{"formula": "V_O in amorphous In-Ge-O (In:Ge = 5:1 at. ratio)", "xc": "DD-PBE0", "remark": "a learned potential made the glass; leaves out levels buried in the valence band; some of its traps are shallow in r2SCAN, and may ionise in a larger cell", "σ(occupied KS defect level) over sites, q = 0 [eV]": 0.50}
{"formula": "reaction Al(EtCp)* → Al* + (EtCp)* on Al/Ru-terminated RuAl(110)", "xc": "optB88-vdW//rev-vdW-DF2", "remark": "this method puts whole depositions too far uphill", "Δ_rE for separately adsorbed species [eV]": -0.12}
{"formula": "amorphous Ga-Zn-O with Ga:Zn = 1:2", "case": "O atom (bonded to 1 Ga and 2 Zn; 2.82 Å from the defect) at interstitial H (charge +1; as a hydroxyl; nearest metals Zn at 2.3 Å, Zn at 2.5 Å, Ga at 2.6 Å, Zn at 2.8 Å and Zn at 2.9 Å)", "xc": "HSE06 on r2SCAN geometries", "remark": "such values missed their lab check; a learned potential made the glass; the sign means little, as η is near 1", "oxygen-17 quadrupolar coupling C_Q [MHz]": -3.24}
{"formula": "α-AlF3(01-12) at its sixfold site", "case": "reaction Al* + 3 F* + 3 Zn(C2H5)2(g) → Al vacancy + Al(C2H5)3(g) + 3 ZnF(C2H5)(g) at a top Al atom (originally bonded to 6 F), 1.92 nm² cell", "xc": "rev-vdW-DF2//r2SCAN+rVV10", "remark": "r2SCAN+rVV10 missed its lab check on which materials etch", "net reaction energy per atom removed [eV]": 7.00}
{"formula": "a single Pd adatom on one layer of pseudomorphic Pd on Cu(100)", "xc": "PBEsol", "remark": "not checked against measurements; it may sink or react before it hops; the adatom is partly embedded, or the surface buckles under it; the added element's arrangement is assumed", "lowest hopping diffusion barrier [eV]": 0.571}
{"formula": "m-hafnium dioxide", "case": "W replacing Hf next to Sn replacing Hf, -1 charge state, S = 1/2, symmetry close to C1", "xc": "PBEsol on HSE06 geometries", "remark": "this charge is never the stable one; may be spin-contaminated", "total spin-up minus spin-down population of the Hf atoms [electrons]": 0.02, "total spin-up minus spin-down population of the O atoms [electrons]": 0.08, "total spin-up minus spin-down population of the Sn atoms [electrons]": -0.21, "total spin-up minus spin-down population of the W atoms [electrons]": 1.10}
{"formula": "SiBr4 on Si-precovered (11.8 nm⁻²), Si-terminated Mo3Si(110)", "case": "surface cell area 1.35 nm²", "xc": "rev-vdW-DF2", "remark": "this method missed its lab check on clean surfaces", "E_ad (negative = bound) [eV]": -0.58}
{"formula": "reaction 2 Cu(s) + Cu(P(CH3)3)Cp(g) → Cu3P(s) + 9/2 C(s) + 7/2 CH4(g)", "xc": "RPBE//rev-vdW-DF2", "remark": "this method missed its lab check, putting depositions too far uphill", "electronic energy of reaction [eV]": -2.76, "Gibbs reaction energy at 200 °C, all gases at 1 bar each [eV]": -4.25, "Gibbs reaction energy at 300 °C, all gases at 1 bar each [eV]": -4.53, "Gibbs reaction energy at 400 °C, all gases at 1 bar each [eV]": -4.79}
{"formula": "bare Mo(110)", "case": "band of the bend of CH bonded to two C and Ru (mixed with the C-C stretch of CH bonded to two C and Ru; the highest in wavenumber of 6 such; 2 modes per cell) at the reacting site after the step RuCp2 → Ru(C5H5)* + C5H5*, 1.1 nm² cell", "xc": "rev-vdW-DF2", "remark": "not checked against measurements; the product may have lower forms", "I_IR per cell (E ⊥ surface) [km/mol]": 0.0}
{"formula": "reaction AlH(Cp)* → AlH* + (Cp)* on Al-terminated NiAl(100)", "xc": "harmonic transition-state theory on RPBE//rev-vdW-DF2", "remark": "the barrier may be far too high, as the path may not begin at the reactant's lowest pose; no saddle, as the path falls straight to the products", "log10 of the reverse rate constant in s⁻¹ at 300 °C, per site at unit coverages": 0.5}
{"formula": "silicon carbodiimide nitride (Si2CN4)", "sg": "Aea2", "case": "interstitial Mn atom", "xc": "HSE06", "remark": "a lower state may be missing; this method missed its lab check", "most positive stable charge state [e]": 2, "lowest stable net charge [e]": -2}
{"formula": "bare (10-10) β-Si3N4", "case": "Zn atom (bonded to 2 C, and to 2 N of the surface) of intact adsorbed ZnEt2, adsorption density 0.76 nm⁻²", "xc": "r2SCAN ΔSCF on r2SCAN+rVV10 geometries", "remark": "its lab check passed, but had no case like this; its calibration, in a metal, may not carry over; at best metastable, as a reacted form is lower", "Zn 2p3/2 binding energy (referenced to the vacuum level of the adsorbate-free surface, calibrated to one measured line) [eV]": 1025.68}
{"formula": "TiSi2O6 in non-crystalline form", "case": "one Ne atom, most favorable site in one cell, center to nearest glass atom 3.12 Å before insertion, shortest contact after insertion 3.12 Å for Ne–O", "xc": "PBE0-D3(BJ) on r2SCAN+rVV10 geometries", "remark": "not checked against measurements; a learned potential made the glass", "incorporation energy E_inc (free-gas reference, negative means bound) [eV]": -0.10}
{"formula": "Al3Ni2", "sg": "P-3m1", "case": "vacancy-assisted vanadium migration, on the Al sublattice, in a pair with one Al vacancy", "xc": "r2SCAN", "Bader atomic charge of vanadium in the transition-state configuration [e]": 1.03, "m_V at the TS [Bohr magnetons]": 1.26, "transition-state relaxation volume [Å^3]": -2.3, "closest V-Ni contact in the saddle-point configuration [angstrom]": 2.38, "closest V-Al contact in the saddle-point configuration [angstrom]": 2.76}
{"formula": "N2H4(ads) → NH2NH(ads) + H(ads) on acetylacetonate-covered Rh(211) (1.7 ligands/nm²)", "case": "1.78 nm² cell, acac: acetylacetonate", "xc": "rev-vdW-DF2", "remark": "this method missed its lab check on clean surfaces' barriers; any barrier to entering the layer is left out", "E_TS relative to the gas-phase reactant [eV]": -0.97}
{"formula": "the reaction Si3H8* → SiH3SiH2SiH2* + H* on Ni-terminated δ-Ni2Si(100) (axes b < a < c) precovered with 2.9 PF3 per nm²", "case": "1.05 nm² cell", "xc": "RPBE//rev-vdW-DF2", "remark": "not checked against measurements; the layer rearranges into a higher form than its reference, and a lower one may exist; an adsorbate has partly split; it may split as it lands", "Δ_rE for separately adsorbed species [eV]": -0.27}
{"formula": "amorphous In-Zn oxide (In:Zn = 1:2)", "case": "Zn atom (bonded to 4 O; 3.13 Å from the defect) at an O vacancy holding two H (charge 0; as two H on metals; the missing O was bonded to 1 In and 3 Zn; nearest metals Zn at 1.9 Å, Zn at 2.0 Å, In at 2.1 Å, Zn at 2.7 Å and Zn at 2.9 Å)", "xc": "LAK on r2SCAN geometries", "remark": "such values missed their lab check; a learned potential made the glass", "nuclear quadrupole coupling constant C_Q of ⁶⁷Zn [MHz]": 14.2}
{"formula": "bond-breaking attack by two HF on the Si–C bond of the low-k SiOCH model cluster Si(OH)2F–CH3 in water", "case": "3 more waters included explicitly, 1 mol dm⁻³ etchant with its components already associated, proceeds associatively", "xc": "ωB97M-V/C-PCM//B3LYP-D4", "remark": "this method missed its lab check", "product-complex free energy at 25 °C, referenced to the free reactants [kJ mol⁻¹]": -86.1}
{"formula": "zirconium disilicide (ZrSi2)", "sg": "Cmcm", "case": "vacancy-assisted Nb migration, replacing Zr, paired with a vacancy on the Zr sublattice, axis lengths c < a < b", "xc": "r2SCAN", "remark": "not checked against measurements", "E_b(solute–vacancy), with E_b > 0 for attraction [eV]": 0.26}
{"formula": "gas-phase formation of HfH2Cl2 and BH2Cl from HfHCl3 and BH3 via ligand exchange", "xc": "CCSD(T)//ωB97X-D3(BJ)", "remark": "not checked against measurements", "heat of reaction ΔH at 298 K [kJ mol⁻¹]": 116.3}
{"formula": "van der Waals bilayer of WSSe in AbA BcB registry with the Se sides of its two Se-W-S layers facing each other", "case": "1 GPa out-of-plane compression, bottom-to-top site notation, anions capitalized", "xc": "LDA", "remark": "not checked against measurements", "interlayer distance between facing atomic planes [angstrom]": 3.018, "electrostatic potential of the top vacuum region relative to the bottom one [mV]": -63.0, "rigid-layer shear (C) mode frequency [cm^-1]": 19.9, "interlayer breathing frequency ω_LB in the rigid-layer model [cm^-1]": 32.2, "K-point splitting of the top two valence bands [meV]": 84, "electrostatic potential offset Δφ of the upper layer relative to the lower (averaged over atomic positions) [mV]": -59.0}
{"formula": "am-Ga2O3", "case": "O atom (bonded to 3 Ga; 3.12 Å from the defect) at interstitial H (charge -1; as a hydroxyl; nearest metals Ga at 2.5 Å, Ga at 2.5 Å, Ga at 2.7 Å, Ga at 2.9 Å and Ga at 3.1 Å)", "xc": "HSE06 on r2SCAN geometries", "remark": "such values missed their lab check; a learned potential made the glass; metals trap two of the electrons", "oxygen-17 quadrupolar coupling C_Q [MHz]": 6.17}
{"formula": "wolfram (W)", "sg": "Pm-3n", "case": "He at a vacancy trap site, energetically most favorable W site, He adjacent to 14 W", "xc": "r2SCAN", "remark": "rough, from a coarse k-mesh", "defect relaxation volume [Å^3]": -3.9}
{"formula": "hydroxylated α-Al2O3 (0001) with a bridging OH density of 15.3 nm⁻²", "case": "reaction O-H* + TiBr4 → O-TiBr3* + HBr (first ligand exchange), 1.37 nm² supercell", "xc": "rev-vdW-DF2//r2SCAN+rVV10", "remark": "r2SCAN+rVV10 missed its lab check on barriers", "energy barrier relative to the adsorbed reactants [eV]": 0.94, "E_TS relative to the separated reactants [eV]": -0.21, "reverse barrier (from the adsorbed state) [eV]": 1.18, "effective barrier with desorption included (largest climb from any state to a later one along the reaction path) [eV]": 0.94}
{"formula": "an In dangling bond (backed by two As and one O) with added Cl near the interface of Al2O3 on In-terminated InAs(001)", "case": "0.5 Å into the InAs from interface 2, the lower cation-terminated (001) face of InAs against Al2O3", "xc": "HSE06", "remark": "one site in one model; a nearby site is lower; a lower state of another sort isn't counted; the site was built around H, so may be tight; a lower structure may be missing; includes a wider rearrangement of the stack; not checked against measurements", "ΔE_rxn for passivation at E_F = (E_C + E_V)/2 of InAs (molecular Cl2 reservoir, negative = exothermic) [eV]": -0.43, "ΔE_r of passivation by HCl releasing 1/2 H2 (ΔE_r < 0 exothermic), E_F = midgap of InAs [eV]": 0.55}
{"formula": "gaseous BMe2(NC4H8)", "case": "name: dimethyl(pyrrolidino)borane", "xc": "CCSD(T)//ωB97X-D3(BJ)", "IP_vert [eV]": 8.80}
{"formula": "aqueous-phase Ge–Ge cleavage reaction of Ge(GeH3)(OH)2-GeH3 (a cluster model for Ge) with F⁻", "case": "associative attack at 1 molar etchant, with 2 more water molecules included explicitly", "xc": "LC-ωPBE-D3(BJ)/SMD//B3LYP-D4", "remark": "this method missed its lab check", "product-complex free energy at 25 °C, referenced to the free reactants [kJ mol⁻¹]": 12.6}
{"formula": "amorphous In-Ga oxide (In:Ga = 2:1)", "case": "In atom (bonded to 6 O; 3.08 Å from the defect) at an O vacancy with one H 4.4 Å away (charge +1; as H on metal; the missing O was bonded to 1 In and 2 Ga; the metals nearest to the vacant site are Ga at 2.1 Å, Ga at 2.5 Å, In at 2.7 Å, In at 3.1 Å and Ga at 3.2 Å)", "xc": "LAK on r2SCAN geometries", "remark": "such values missed their lab check, which had only other elements; a learned potential made the glass", "quadrupole coupling constant C_Q of ¹¹⁵In [MHz]": 268}
{"formula": "surface reaction WOCl4_ad → WOCl3_ad + Cl_ad on Si-terminated WSi2(112) (tetragonal phase) in the presence of 12.1 coadsorbed O per nm²", "case": "surface cell area 1.24 nm²", "xc": "rev-vdW-DF2", "remark": "this method missed its lab check on clean surfaces' barriers; the barrier may be far too high, as the path may not begin at the reactant's lowest pose; the surface itself rearranges; the layer rearranges into a higher form than its reference, and a lower one may exist; may include a further rebuilding of the surface; a lower path, on which other bonds change too, may exist; it binds differently on the clean surface; the clean surface's value is doubtful", "coverage-induced shift of the transition-state energy from its clean-surface value, both relative to the gas phase [eV]": 2.20}
{"formula": "ligand substitution in aqueous medium according to [Fe(NO3)(H2O)5]⁺ + NO3⁻ → [Fe(NO3)2(H2O)3] + 2 H2O", "case": "ligand, in any protonation state: nitrate", "xc": "PBE0-D3(BJ)/SMD//B3LYP-D4 with no outer waters", "remark": "the same calculation in ωB97M-V/SMD missed its lab check; the method's mean absolute error on like measurements is 10.0 log units", "base-10 logarithm of the binding constant K at 25 °C": 2.1}
{"formula": "Br-exchanged Ge(100)-(2×1):H (one H per dimer atom) with 1.6 H per nm² converted to Br", "case": "1.28 nm² surface cell", "xc": "rev-vdW-DF2//r2SCAN+rVV10", "remark": "r2SCAN+rVV10 missed its lab check on level shifts", "ΔE_vac vs. the unmodified surface (referenced to the potential deep in the slab) [eV]": 0.52}
{"formula": "amorphous In-Zn-O with In:Zn = 1:5", "case": "O atom (bonded to 1 In and 3 Zn; 2.72 Å from the defect) at an O vacancy holding one H (charge -1; as H on metal; the missing O was bonded to 2 In and 2 Zn; nearest metals Zn at 1.8 Å, Zn at 2.0 Å, In at 2.3 Å, In at 2.7 Å and Zn at 3.4 Å)", "xc": "r2SCAN", "remark": "not checked against measurements; a learned potential made the glass; it may ionize in a larger cell; metals trap two of the electrons, and in HSE06 such forms are almost never as stable as charge +1; without the cell's charged background, about 0.2 eV higher per unit of positive charge; with the core hole its sign may differ", "O 1s binding energy shift in the initial-state approximation, relative to the O mean in the pristine film [eV]": 0.35, "initial-state oxygen 1s core-electron binding energy minus that of the same atom without the defect [eV]": 0.03}